Computed values

Compound & Space group & Case & Method & Remark & Surface energy [J/m²] \\
\hline
CoGaMg(031) surface & Imma, orthorhombic & - & PBEsol & - & 1.45 \\
CaAlSiN3 & Cc & (110) surface & r²SCAN & may be polar & 1.83 \\
Ag2HgS3SiTe(111) surface & Cm, monoclinic & - & r2SCAN+rVV10 & - & 0.41 \\
Au3InBi2 & Cmcm & (110) surface & r²SCAN & - & 0.58 \\
Br2Hg3Te2(100) surface & I213, cubic & - & r2SCAN+rVV10 & - & 0.36 \\
Au2Sc2Sn(110) surface & P4/mbm, tetragonal & - & r²SCAN & - & 1.25 \\
AsNaS2(100) surface & P21/c, monoclinic & - & r2SCAN+rVV10 & - & 0.27 \\
Ag4CdGe2S7(010) surface & Cc, monoclinic & - & r²SCAN & perhaps lowered by a distortion & 0.41 \\
B2 AuZn(211) surface & Pm-3m, cubic & - & r²SCAN & - & 0.93 \\
trigonal GST-147(10-12) surface & - & - & r2SCAN+rVV10 & - & 0.42 \\
AlGeP & P3m1 & (11-20) surface & r²SCAN & - & 1.08 \\
CF5NS2(100) surface & P-1, triclinic & - & r2SCAN+rVV10 & - & 0.12 \\
C36 NbZn2(10-11) surface & - & - & r²SCAN & - & 2.04 \\
CZnZr2(150) surface & Cmcm, orthorhombic & - & r²SCAN & - & 1.73 \\
Al2GaN3(010) surface & Cm, monoclinic & - & r²SCAN & - & 2.31 \\
In3AlN4 & Cm & (111) surface & r²SCAN & may be polar & 1.68 \\
Cs2GeLi2O4(001) surface & P-1, triclinic & - & r²SCAN & - & 0.32 \\
beta-selenium dioxide(210) surface & Pmc21, orthorhombic & - & r2SCAN+rVV10 & perhaps lowered by a distortion & 0.42 \\
In2GeSe & P-4m2 & (111) surface & r²SCAN & - & 0.62 \\
calcium hydrosulfide(101) surface & Pnnm, orthorhombic & - & r²SCAN & - & 0.33 \\
strontium trisulfide(031) surface & Aea2, orthorhombic & - & r²SCAN & may be polar & 0.48 \\
AlCdGaTe4(102) surface & I-4, tetragonal & - & r²SCAN & - & 0.41 \\
Ba3Lu2O6(100) surface & I4/mmm, tetragonal & - & r²SCAN & - & 0.82 \\
Ni3Sb(100) surface & Pmmn, orthorhombic & non-spin-polarized & PBEsol & - & 1.44 \\